compound & symmetry & system & method & remark & CTL (+1/0) referenced to the valence band edge, cell volume changed hydrostatically by -1.5% [eV] & CTL (+1/0) referenced to the valence band edge, cell volume changed hydrostatically by +1.5% [eV] & CTL (+1/0) referenced to the valence band edge, -2% in-plane biaxial strain on (001) [eV] & (+1/0) charge transition level above the VBM at -1% strain under uniaxial stress along [100], most favorable defect orientation [eV] & (+1/0) charge transition level above the VBM at +1% strain under uniaxial stress along [100], most favorable defect orientation [eV] \\
\hline
wurtzite gallium nitride & P6_3mc & defect pair of In replacing Ga and a vacancy on the N sublattice, in its lowest form at each charge & HSE & not checked against measurements & 3.071 & 3.081 & 2.850 & 3.001 & 3.085 \\